DFT results

Task: estimate the r2SCAN result for a Ga atom (neighbours O at 1.82, 1.88, 1.90, 1.91 and 2.34 Å; nearest metal Ga at 2.77 Å; 4.6 Å from the defect) at an O vacancy (charge +1; the missing O was bonded to 3 Ga; nearest metals Ga at 1.8 Å, Ga at 1.8 Å, Ga at 2.1 Å, Ga at 3.6 Å and Ga at 3.7 Å) in amorphous In-Ga oxide (In:Ga = 1:5) (remark: not checked against measurements; a learned potential made the glass; this method's Ga and In couplings were 30 to 70% too small in two measured radicals; the isotropic part lacks core polarization; this form is never the stable one in HSE06).
Answer: isotropic component of the ⁶⁹Ga hyperfine coupling tensor 119 MHz, smallest-magnitude principal value of the ⁶⁹Ga hyperfine tensor 116 MHz, intermediate-magnitude principal value of the ⁶⁹Ga hyperfine tensor 116 MHz and largest-magnitude principal value of the ⁶⁹Ga hyperfine tensor 123 MHz

Q: What does B2GP-PLYP-D3(BJ)//ωB97X-D3(BJ) give for TaCl4(OAc) → TaCl4 + OAc (gas phase) (remark: not checked against measurements)?
A: The bond dissociation energy D_0 is 4.45 eV.

Q: What does r2SCAN+rVV10 give for adsorbed atomic chlorine on the pristine α-Al2O3(1-102) surface (coverage 0.82 per nm²)?
A: The Bader charge on the adsorbate (net, positive for electron loss) is -0.48 e, the vacuum level shift upon adsorption is 0.28 eV and the modulus of the adsorbate's Hirshfeld-projected spin magnetic moment is 0.43 μB.

Q: What does r2SCAN give for C replacing O in the W(110)/m-HfO2(010)/W(110) MIM stack (1.4 Å from the electrode's outer plane at interface 1, at a site bonded to 1 Hf + 2 W, 9.4×10¹³ per cm²) (remark: one site in one model; the defect moves or rebonds away from this site; includes a wider rearrangement of the stack; only its sign was checked against measurements)?
A: The ΔΦe, positive for increasing effective work function is 0.04 eV.

Q: What does optB88-vdW//rev-vdW-DF2 give for CNH* dissociation into NH* and C* on the Al-terminated γ-TiAl(110) surface (remark: the same calculation in rev-vdW-DF2 missed its lab check)?
A: The reaction barrier measured from the adsorbed reactant is 0.60 eV.

Q: What does r2SCAN with semicore states give for a Ga atom (bonded to 4 O at 1.81 to 1.90 Å) (the lower in coupling of 2 such) in In-Ga-Zn oxide (amorphous, 2:3:1 metal atomic ratio) (defect-free, quenched sample 2) (remark: such values missed their lab check; a learned potential made the glass)?
A: The C_Q(⁷¹Ga) is 16.8 MHz.

Q: What does rev-vdW-DF2//r2SCAN+rVV10 give for the reaction MoF6 → MoF5* + F* (with one of the surface's O pulled off it and onto the Mo in the product's settled form) on amorphous HfO2 with 6.7×10¹⁴ OH/cm² (1.19 nm² cell) (remark: not checked against measurements; one patch of a glass that a learned potential made; other bonds change too)?
A: The E(adsorbed products) − E(separated reactants), with the surface annealed is -2.69 eV.

Task: estimate the ωB97M-V//ωB97X-D3(BJ) result for gaseous RuI2(CO)⁻ (anion of: carbonyldiiodoruthenium).
Answer: multiplicity of the most stable spin state 2

Q: What does r2SCAN+rVV10//rev-vdW-DF2 give for atomic P adlayer on Si-terminated Mo3Si(110) (1.35 nm² cell) (remark: not checked against measurements)?
A: The average formation energy per adsorbate at a coverage of 13.3 nm⁻², relative to gas-phase PH3 and H2 is -0.59 eV and the average formation energy per adsorbate at a coverage of 14.8 nm⁻², relative to gas-phase PH3 and H2 is -0.47 eV.

Q: What does r2SCAN give for Cl substituting for Al at the Σ5 (310)[001] symmetric tilt grain boundary in CsCl-type NiAl (1.29 solute atoms per nm²)?
A: The d_min(Cl-Ni) is 2.20 Å, the d_min(Cl-Al) is 2.32 Å and the grain boundary expansion relative to the clean boundary, measured along the boundary normal is 0.04 Å.

Task: estimate the rev-vdW-DF2 result for the reaction Ir(hfac)(CO)2* + H* → Ir(CO)2* + Hhfac* on Ir(111) (Hhfac: hexafluoroacetylacetone (enol), hfac: hexafluoroacetylacetonate) (remark: this method missed its lab check; the saddle is only one stage's, and another may be higher; DFT didn't follow the whole path).
Answer: transition-state energy relative to the separately adsorbed reactants 1.01 eV

Task: estimate the optB88-vdW//rev-vdW-DF2 result for the CHCCHC(C)CHC adsorbate on Ru(10-11) (remark: the same calculation in rev-vdW-DF2 missed its lab check).
Answer: formation energy referenced to gas-phase CH4 and H2 6.56 eV